First-principles data

Within r2SCAN+rVV10, the band of the Si-O stretch of OH bonded to Si (mixed with the bend of OH bonded to Si; motion of the slab's own bonds; 5 modes per cell) at the reacting site before the step O-H* + Si(nPr)Cl3 → O-SiCl3* + C3H8 on α-cristobalite SiO₂(101) slab bearing 4.9 single silanols (≡Si-OH) per square nanometer of surface (slab model with a cell area of 1.6 nm²) is found to have a mean length of the bonds involved in the stretch of 1.630 Å, a longitudinal Cartesian force constant between the bonded atoms of 26.4 eV/Å² and a portion of the band attributable to the stated motion of 51 %.